Calculated properties

## amorphous phase of InGaZnO4 (270 K/ps quench), O atom (neighbours Zn at 1.98 Å (which has 4 O), Zn at 1.99 Å (5 O), In at 2.04 Å (4 O), Zn at 2.18 Å (4 O); 3.21 Å from the defect) at an O vacancy (charge +2; the missing O was bonded to 2 In and 1 Ga; nearest metals Ga at 1.9 Å, In at 2.4 Å, In at 2.6 Å, Ga at 3.5 Å and Ga at 3.5 Å)
HSE06 on r2SCAN geometries results
remark: such values missed their lab check; a learned potential made the glass
C_Q (e²qQ/h) of ¹⁷O: -4.01 MHz
η (EFG): 0.73